Computed values

| Crystal | Symmetry | Functional | Result |
|---|---|---|---|
| NbNi2Pt8 | C2/m | r2SCAN | mean Bader charge (Nb) 1.75 e; mean Bader charge (Ni) 0.48 e; mean Bader charge (Pt) -0.34 e |
| CoSe₂Zr₆ | P6̄2m | r2SCAN | mean Bader charge (Zr) 0.88 e; mean Bader charge (Co) -2.02 e; mean Bader charge (Se) -1.63 e |
| CoIn₃Sn₂Y₃ | P6̄2m | r2SCAN | mean Bader charge (Y) 1.56 e; mean Bader charge (Co) -0.84 e; mean Bader charge (In) -0.30 e; mean Bader charge (Sn) -1.48 e |
| BPdPt | Fdd2 | r2SCAN | mean Bader charge (Pd) 0.02 e; mean Bader charge (Pt) -0.34 e; mean Bader charge (B) 0.32 e |
| Ca₂Sn₃Zn | P6₃/mmc | r2SCAN | mean Bader charge (Ca) 1.40 e; mean Bader charge (Zn) -0.24 e; mean Bader charge (Sn) -0.85 e |
| RbHgScTe3 | Cmcm | r2SCAN+rVV10 | mean Bader charge (Rb) 0.80 e; mean Bader charge (Hg) 0.01 e; mean Bader charge (Sc) 1.72 e; mean Bader charge (Te) -0.84 e |
| BaIn₂Ir | Cmcm | r2SCAN | mean Bader charge (Ba) 1.22 e; mean Bader charge (Ir) -1.44 e; mean Bader charge (In) 0.11 e |
| PbSb2O6-type CaSb2O6 | P-31m | r2SCAN | mean Bader charge (Ca) 1.69 e; mean Bader charge (Sb) 3.05 e; mean Bader charge (O) -1.30 e |
| Ac₂CuRbS₄ | Cmcm | r2SCAN+rVV10 | mean Bader charge (Rb) 0.83 e; mean Bader charge (Cu) 0.43 e; mean Bader charge (Ac) 2.03 e; mean Bader charge (S) -1.33 e |
| AcPdGa | P-6m2 | r2SCAN | mean Bader charge (Ac) 1.65 e; mean Bader charge (Pd) -1.18 e; mean Bader charge (Ga) -0.47 e |
| FeMoPt₄ | C2/m | r2SCAN | mean Bader charge (Mo) 1.14 e; mean Bader charge (Fe) 0.85 e; mean Bader charge (Pt) -0.50 e |
| beta-gold monoselenide | - | r2SCAN+rVV10 | mean Bader charge (Au) 0.10 e; mean Bader charge (Se) -0.10 e |
| RhS₃Sn | P2₁/m | r2SCAN+rVV10 | mean Bader charge (Rh) 0.58 e; mean Bader charge (Sn) 1.32 e; mean Bader charge (S) -0.64 e |
| Na2SnGeCl6 | R3 | r2SCAN+rVV10 | mean Bader charge (Na) 0.88 e; mean Bader charge (Sn) 1.31 e; mean Bader charge (Ge) 1.18 e; mean Bader charge (Cl) -0.71 e |
| HfIr₂Sn | P6₃/mmc | r2SCAN | mean Bader charge (Ir) -1.31 e; mean Bader charge (Hf) 1.88 e; mean Bader charge (Sn) 0.74 e |
| MgHg3Te4 | P-43m | r2SCAN+rVV10 | mean Bader charge (Mg) 1.59 e; mean Bader charge (Hg) 0.18 e; mean Bader charge (Te) -0.54 e |
| CaO₈Zn₇ | P3m1 | r2SCAN | mean Bader charge (Ca) 1.53 e; mean Bader charge (Zn) 1.27 e; mean Bader charge (O) -1.31 e |
| AgAuYZn | F4̄3m | r2SCAN | mean Bader charge (Y) 1.71 e; mean Bader charge (Ag) -0.32 e; mean Bader charge (Au) -1.13 e; mean Bader charge (Zn) -0.27 e |
| RaSeO3 | P21/m | r2SCAN | mean Bader charge (Ra) 1.71 e; mean Bader charge (Se) 1.97 e; mean Bader charge (O) -1.23 e |
| I₆PaV | P3̄1m | r2SCAN+U+rVV10 | mean Bader charge (Pa) 2.06 e; mean Bader charge (V) 1.22 e; mean Bader charge (I) -0.55 e |
| Au₄Hf | Pnma | r2SCAN | mean Bader charge (Hf) 1.95 e; mean Bader charge (Au) -0.49 e |
| C₂NbSc | P6₃/mmc | r2SCAN | mean Bader charge (Sc) 1.70 e; mean Bader charge (Nb) 1.83 e; mean Bader charge (C) -1.76 e |
| DyLiSe₂ | R3̄m | r2SCAN | mean Bader charge (Li) 0.91 e; mean Bader charge (Dy) 1.88 e; mean Bader charge (Se) -1.40 e |
| silver nitrite (AgNO₂) | C2 | r2SCAN+rVV10 | mean Bader charge (Ag) 0.71 e; mean Bader charge (N) 0.48 e; mean Bader charge (O) -0.59 e |
| BaIn₆Pd₄ | P6̄m2 | r2SCAN | mean Bader charge (Ba) 1.26 e; mean Bader charge (Pd) -0.80 e; mean Bader charge (In) 0.33 e |
| EuSn | Cmcm | r2SCAN | mean Bader charge (Eu) 1.23 e; mean Bader charge (Sn) -1.23 e |
| AlMnSe₅Sr₂ | Cmc2₁ | r2SCAN+rVV10 | mean Bader charge (Sr) 1.51 e; mean Bader charge (Mn) 1.21 e; mean Bader charge (Al) 2.23 e; mean Bader charge (Se) -1.29 e |
| CeCu₂S₅Sr₂ | C2/m | r2SCAN | mean Bader charge (Sr) 1.55 e; mean Bader charge (Ce) 1.89 e; mean Bader charge (Cu) 0.47 e; mean Bader charge (S) -1.19 e |
| La₆Mg₄Pd₁₃ | Im3̄m | r2SCAN | mean Bader charge (La) 1.45 e; mean Bader charge (Mg) 1.38 e; mean Bader charge (Pd) -1.09 e |
| Ag₃Cl₆KNa₂ | C2/m | r2SCAN+rVV10 | mean Bader charge (K) 0.82 e; mean Bader charge (Na) 0.88 e; mean Bader charge (Ag) 0.61 e; mean Bader charge (Cl) -0.74 e |
| CPtV₂ | P6₃/mmc | r2SCAN | mean Bader charge (V) 1.38 e; mean Bader charge (Pt) -0.98 e; mean Bader charge (C) -1.78 e |
| IrLaP₂ | R3̄m | r2SCAN | mean Bader charge (La) 1.59 e; mean Bader charge (Ir) -0.30 e; mean Bader charge (P) -0.65 e |